First-principles data

amorphous SiO2 with 4.1×10¹⁴ OH/cm², reaction Mo(PhEt)2 → Mo(PhEt)* + PhEt (Mo(PhEt)2 = bis(ethylbenzene)molybdenum), A = 1.45 nm² per cell by r2SCAN+rVV10 (remark: not checked against measurements; one patch of a glass that a learned potential made; the slab has a lower form) -> reaction energy (from the separated reactants to the separated products) 1.58 eV
InGaZnO4 (amorphous, low density, 5.24 g/cm³), In atom (bonded to 5 O; 2.62 Å from the defect) at an O vacancy holding two H (charge 0; as two H on metals; the missing O was bonded to 2 Ga and 1 Zn; nearest metals Ga at 1.9 Å, Zn at 2.1 Å, Ga at 2.2 Å, In at 3.4 Å and Ga at 3.7 Å) by DFT-r2SCAN (remark: not checked against measurements; a learned potential made the glass; with the core hole its sign may differ) -> initial-state In 1s binding-energy shift (relative to its element's mean in the defect-free film) 0.38 eV, initial-state In 1s binding-energy shift (relative to the same atom without the defect) 0.04 eV